{"formula": "InGaZnO4 (amorphous, low density, 5.53 g/cm³)", "case": "In atom (with a share of the trapped electrons; neighbours O at 2.07, 2.21, 2.29 and 2.32 Å; nearest metal Zn at 2.80 Å; 1.55 Å from the defect) at an O vacancy (charge 0; the missing O was bonded to 2 In and 2 Zn; nearest metals In at 1.6 Å, In at 1.9 Å, Zn at 2.4 Å, Zn at 3.1 Å and Ga at 3.6 Å)", "xc": "LAK ΔSCF on r2SCAN geometries", "remark": "not checked against measurements; a learned potential made the glass", "core-level In 3d binding-energy shift (relative to its element's mean in the defect-free film) [eV]": -0.51}